Crystal  Space group  Theory  Occupation n_5d per La atom  E_F-referenced center of mass of the occupied La 5d partial DOS [eV]  Occupation n_4f per La atom  E_F-referenced center of mass of the occupied La 4f partial DOS [eV]  Occupation n_4d per Ag atom  E_F-referenced center of mass of the occupied Ag 4d partial DOS [eV]
LaAgAl2Si  I4mm  r2SCAN  2.3  -2.63  0.2  -1.90  9.7  -6.22